With DFT (PBEsol), we obtain for vacancy-mediated Co self-diffusion in face-centered cubic cobalt metal (path: a nearest-neighbour hop) an E_mig of 1.12 eV.

Calculations on atomic F adsorbed on Si-terminated hexagonal MoSi2(10-11) with rev-vdW-DF2 yield a shortest F–Si bond length between adsorbate and surface of 1.64 Å.